Within r2SCAN molecular dynamics, the recoil ejection of GeHCl2 from the surface of HCl-modified Ge(100) (6.3 HCl nm⁻² added to the bare p(2×2) buckled-dimer surface) (COM kick to GeHCl2 along the outward normal, E_recoil = 3.146 eV, 1 Ge-Ge bond to slab, group's Ge at depth 1.80 Å from topmost atom, A_cell = 1.28 nm², T = 0 K, one run) is found to have a GeHCl2 restoring force (t = 27.19 fs) of 1.49 eV/Å, a GeHCl2 restoring force (t = 55.79 fs) of 1.56 eV/Å, a GeHCl2 restoring force (t = 90.99 fs) of 1.43 eV/Å, a GeHCl2 restoring force (t = 139.39 fs) of 1.22 eV/Å and a GeHCl2 restoring force (t = 229.59 fs) of 0.30 eV/Å.